ordered Cd0.8Mg0.2S (space group I-4m2, No. 119); AM05 (remark: doubtful: it includes the strain energy of another functional's geometry); formation energy -0.73 eV/atom
ordered Cd0.8Zn0.2O (space group I4, No. 79); r2SCAN; formation energy -1.29 eV/atom
Cu2ZnGeSTe3 (space group Amm2, No. 38); PET-MAD-S 1.6 (machine-learned potential); formation energy -0.27 eV/atom
LiTiPtGa intermetallic (space group F-43m, No. 216); LDA; formation energy -0.85 eV/atom
Hf2TaS4Se2 (space group Cm, No. 8); r²SCAN+D3(BJ) (remark: doubtful: it includes the strain energy of another functional's geometry); formation energy -1.53 eV/atom
CoPt2Al5 intermetallic (space group I4/mmm, No. 139); PBEsol; formation energy -0.57 eV/atom
BaYCuTe2Se (space group Cmc21, No. 36); PBEsol; formation energy -1.36 eV/atom
ZrPt2S4Se2 (space group P3m1, No. 156); LDA (remark: doubtful: it includes the strain energy of another functional's geometry); formation energy -0.82 eV/atom
Ba2AuAg3Pb4 intermetallic (space group P-4m2, No. 115); PBEsol; formation energy -0.32 eV/atom
ordered Co3Al2.5Ga1.5 (space group Pm, No. 6), 42% unlike-species pairs, Pm ordering; HSE06 (remark: doubtful: it includes the strain energy of another functional's geometry); formation energy -0.20 eV/atom
sodium silver chromium oxide NaAgCrO4 (space group I-4, No. 82); PBEsol; formation energy -1.51 eV/atom
Ba4Pd intermetallic (space group Fdd2, No. 43); MACE-MPA-0 (machine-learned potential); formation energy -0.27 eV/atom
Ti4InSiC2 (space group P-6m2, No. 187); LDA; formation energy -0.83 eV/atom
SrMg2As2O8 (space group R-3, No. 148); PBEsol; formation energy -2.18 eV/atom
strontium gold oxide SrAuO2 (space group R-3m, No. 166); HSE06; formation energy -1.22 eV/atom
Ga8P4As3Sb (space group P3m1); HSE06 (remark: doubtful: it includes the strain energy of another functional's geometry); formation energy -0.42 eV/atom
orthorhombic beryllium silicon nitride (space group Pna21, No. 33); r2SCAN; formation energy -1.44 eV/atom
Pt7Pd (space group Fm-3m); LAK (remark: doubtful: it includes the strain energy of another functional's geometry); formation energy 0.01 eV/atom
zirconium niobium tin sulfide ZrNbSnS6 (space group P3m1, No. 156); optPBE-vdW (remark: doubtful: it includes the strain energy of another functional's geometry); formation energy -1.10 eV/atom
Co3Ge2S2 (space group R-3m, No. 166); LDA; formation energy -0.39 eV/atom
scandium hafnium oxide Sc2Hf2O7 (space group Fd-3m, No. 227); r2SCAN (remark: doubtful); formation energy -3.70 eV/atom
Cd4SnTe5 (space group R-3m); LDA; formation energy -0.28 eV/atom
Cs4Au2PBi (space group Amm2, No. 38); MACE-MPA-0 (machine-learned potential); formation energy -0.45 eV/atom
ordered WS1.5Te0.25Se0.25 (space group P1, No. 1); rev-vdW-DF2; formation energy -0.79 eV/atom